RbAu (Pm-3m, #221); PBE0; computed band gap: 0.81 eV
Pt₆GaSb (P4/mmm, #123); PET-OMAD-S (machine-learned potential); lowest zone-center optical phonon frequency (negative if imaginary): 58.48 1/cm
cubic PbHfO3 (Pm-3m); r2SCAN; Voigt–Reuss–Hill shear modulus: 97.17 GPa; VRH-averaged elastic modulus E: 248.2 GPa; elastic stiffness constant C11: 363.5 GPa; elastic stiffness constant C12: 96.92 GPa; elastic stiffness constant C44: 78.48 GPa
Hf₂CuAl (P3m1, #156); SevenNet-0 (machine-learned potential) (remark: without LO-TO splitting); ω_max(Γ): 270 1/cm